DFT results

With DFT-r2SCAN, we obtain for NiTi6N4 (Cmcm) a Ni 3d PDOS at EF (states/eV/Ni atom) of 0.57, a Ti 3d PDOS at EF (states/eV/Ti atom) of 0.66 and a N 2p PDOS at EF (states/eV/N atom) of 0.070.
Calculations on TlScP2S6 (Fdd2) with r2SCAN+rVV10 yield a computed min. direct gap (incl. SOC) of 2.62 eV.
With DFT-r2SCAN, we obtain for Co6GeSi (P4/mmm) a ρλ product along the least favorable axis of 9.57 ×10⁻¹⁶ Ω m² and a transport spin polarisation of 62 %.
With DFT-r2SCAN, we obtain for Ti3Te (I-4) a Drude plasma energy ħΩ_p of 1.38 eV, an RMS Fermi velocity of 1.41 ×10⁵ m/s, a bulk resistivity × electron mean free path of 40.5 ×10⁻¹⁶ Ω m², a lowest plasma frequency ωp of 1.36 eV, a plasma frequency along the direction where it is highest of 1.43 eV and a ρ × λ (best axis) of 40.3 ×10⁻¹⁶ Ω m².
With DFT-r2SCAN, we obtain for La2NiRh3Sn4 (P-4m2) an ε2 at 0.5 eV excluding the intraband (Drude) term of 78, an ε2 at 0.75 eV excluding the intraband (Drude) term of 46, an ε2 at 1 eV excluding the intraband (Drude) term of 29, an ε2 at 1.25 eV excluding the intraband (Drude) term of 16, an ε2 at 1.5 eV excluding the intraband (Drude) term of 14 and an ε2 at 2 eV excluding the intraband (Drude) term of 12.
Calculations on La5Ni2Cu (I4/mcm) with DFT-r2SCAN yield a ΔHf of -0.15 eV/atom.
With DFT-r2SCAN, we obtain for BaAu2Zn6 (P4/mmm) a CIELAB lightness L* of 89, a CIE a* of 1, a color parameter b* of -5 and a C*ab of 5.
With DFT-r2SCAN, we obtain for Ba3CeNp2O9 (P-3m1) a net magnetization of 0.00 μB per atom.
Calculations on As2SO6 (P2_12_12) with r2SCAN+rVV10 yield an average net Bader charge per As atom of 1.91 e, an average net Bader charge per S atom of 4.04 e and an average net Bader charge per O atom of -1.31 e.
With DFT-HSE06, we obtain for MoO(P2O7) (C2/m) a computed VBM–CBM gap of 2.72 eV.
With DFT-r2SCAN, we obtain for CaLaPtAu (Amm2) a rigidity modulus of 24.7 GPa, a modulus of elasticity of 66.4 GPa, a lateral contraction ratio ν of 0.34, a ρ_calc of 9.39 g/cm³, a bulk modulus of elasticity of 70.2 GPa and an AU of 0.25.
With r2SCAN+rVV10, we obtain for Tl3CeBr7 (Cm) an average QTAIM atomic volume of Tl of 32.2 Å3, an average QTAIM atomic volume of Ce of 19.0 Å3 and an average QTAIM atomic volume of Br of 37.3 Å3.
With DFT-r2SCAN, we obtain for SrPd(SeO3)2 (C2/c) an electron effective mass m* of 4.20 mₑ.
Calculations on Ni2CoGe (P4/mmm) with DFT-r2SCAN yield a ΔHf of -0.13 eV/atom.
Calculations on Co2P5O15 (P2/c) with r2SCAN+U yield a cell volume per atom of 12.1 Å^3/atom.
Calculations on the 99Ru Mössbauer spectrum of Sr2LaRuO6 (P2_1/c) with DFT-r2SCAN yield a Ru Mössbauer shift δ (w.r.t. Ru metal) of 0.06 mm/s, a Ru Mössbauer quadrupole coupling constant e²qQ of 0.08 mm/s, a Vzz at the Ru nucleus of 1.01 ×10²¹ V/m² and a ηQ(Ru) of 0.68.